Simulation summary

| compound | system | method | remark | result |
|---|---|---|---|---|
| fluorinated monoclinic HfO2(001), with 7.6 bridging F per nm², then modified (added HF: 0.9 per nm²) | recoil ejection of F from the surface, PKA: outermost F with 1 F–Hf bond to the surface, direction: outward normal, cell: 1.06 nm², temperature: 0 K | HSE06 on r²SCAN geometries | not checked against measurements | frozen-atom removal energy (to take neutral F far away with every atom frozen) 7.04 eV |
| dimerized Si(100) (2×1) carrying 0.8 I atoms/nm² on former H sites of an adlayer of one H per dimer atom | recoil ejection of SiI from the surface, surface-normal impulse toward the vacuum on all of SiI, linked to the slab by 3 Si–Si bonds, its Si located 2.29 Å below the uppermost atom, 1.18 nm² cell at 0 K | HSE06 on r²SCAN geometries | the same calculation in r2SCAN missed its lab check on differences between elements' cohesive energies | frozen-atom removal energy (to take neutral SiI far away with every atom frozen) 6.50 eV |
| clean Cu(110) surface after addition of 11.2 S/nm² | recoil ejection of S from the surface, primary knock-on atom S in the topmost position, 4 S–Cu bonds to the slab, directed along the normal toward vacuum, 0.72 nm² cell, 0 K | PBEsol on r²SCAN geometries | the same calculation in r2SCAN missed its lab check on differences between elements' cohesive energies | frozen-atom removal energy (to take neutral S far away with every atom frozen) 5.92 eV |
| Ge(100)-(2×1):H with one H per dimer Ge atom | recoil ejection of H from the surface, kick 50° from the outward normal at a random open azimuth to the outermost H, which has 1 H-Ge bond to the surface, 1.28 nm² cell at 0 K | r²SCAN+rVV10 on r²SCAN geometries | the same calculation in r2SCAN missed its lab check on differences between elements' cohesive energies | frozen-atom removal energy (to take neutral H far away with every atom frozen) 3.17 eV |
| clean W(110) surface after addition of 10.6 O/nm² | recoil ejection of O from the surface, primary knock-on atom O in the topmost position, 3 O–W bonds to the slab, directed along the normal toward vacuum, 0.85 nm² cell, 0 K | RPBE on r²SCAN geometries | the same calculation in r2SCAN missed its lab check on differences between elements' cohesive energies | frozen-atom removal energy (to take neutral O far away with every atom frozen) 6.56 eV |
| bare amorphous InGaZnO4 plus 1.7 HBr/nm² | recoil ejection of Br from the surface, Br coordinated to 1 Ga of the surface, topmost atom 0.52 Å higher, Br kicked straight out along the normal, lateral cell area 1.16 nm², 0 K | r²SCAN+rVV10 on r²SCAN geometries | not checked against measurements; a learned potential made the glass | frozen-atom removal energy (to take neutral Br far away with every atom frozen) 4.08 eV |
| Si0.5Ge0.5(100)-2×1 passivated with one hydrogen atom per dimer atom | recoil ejection of SiH from the surface, kick 50° from the outward normal at a random open azimuth to the group SiH as a whole, which has 3 Si-Ge bonds to the surface and whose Si lies 1.47 Å below the highest atom, 1.22 nm² cell at 0 K | PBEsol on r²SCAN geometries | not checked against measurements | frozen-atom removal energy (to take neutral SiH far away with every atom frozen) 6.53 eV |
| clean Al(111) surface after addition of 10.9 Cl/nm² | recoil ejection of Cl from the surface, PKA: outermost Cl with 1 Cl–Al bond to the surface, direction: outward normal, cell: 0.83 nm², temperature: 0 K | r²SCAN+rVV10 on r²SCAN geometries | the same calculation in r2SCAN missed its lab check on differences between elements' cohesive energies | frozen-atom removal energy (to take neutral Cl far away with every atom frozen) 5.06 eV |
| amorphous Al2O3 bearing OH, in a rearranged configuration | recoil ejection of Al(OH) from the surface, Al(OH) with 3 Al-O bonds to the surface given a translational kick straight out along the normal, its Al starting 1.63 Å under the highest atom, in a 1.11 nm² cell at 0 K | DFT (r2SCAN) | not checked against measurements; a learned potential made the glass | frozen-atom removal energy (to take neutral Al(OH) far away with every atom frozen) 12.03 eV |
| rearranged form of amorphous SiO2 with OH, then modified (added HCl: 4.1 per nm²) | recoil ejection of SiCl2 from the surface, kick along the outward normal to the group SiCl2 as a whole, which has 2 Si-O bonds to the surface and whose Si lies 2.29 Å below the highest atom, 1.45 nm² cell at 0 K | PBEsol on r²SCAN geometries | not checked against measurements; a learned potential made the glass | frozen-atom removal energy (to take neutral SiCl2 far away with every atom frozen) 10.25 eV |
| rearranged form of bare monoclinic ZrO2(001) | recoil ejection of Zr from the surface, kick along the outward normal to the Zr atom, which has 5 Zr-O bonds to the surface and lies 0.92 Å below the highest atom, 1.07 nm² cell at 0 K | RPBE on r²SCAN geometries | not checked against measurements; the free atom's calculated spin isn't the real one's | frozen-atom removal energy (to take neutral Zr far away with every atom frozen) 20.68 eV |